Calculated properties

When a Pd-on-Ti substitution (PdTi) in rutile (titanium(IV) oxide) is calculated with HSE (remark: further charges may be stable), the zero-phonon line (ZPL) for hole capture at q = -1 is 1.92 eV, the Franck–Condon relaxation energy on hole trapping by the -1 charge state is 0.96 eV, the mean phonon energy E_ph for capture of a hole by the -1 charge state is 80 meV, the lower bound on the Huang–Rhys factor S for hole capture in charge state -1 is 12.1, the crossing-point barrier for nonradiative multiphonon hole capture by the center in charge state -1 is 0.24 eV and the luminescence band maximum for radiative capture of a hole by the defect with charge -1 is 0.95 eV.